Simulation summary

[DFT-r2SCAN] Ba1 S3 Sr2 (P-3m1): ΔE_f = -2.44 eV atom⁻¹
[TM] ordered GaAs0.25Sb0.75 (P-4m2): ΔE_f = -0.12 eV atom⁻¹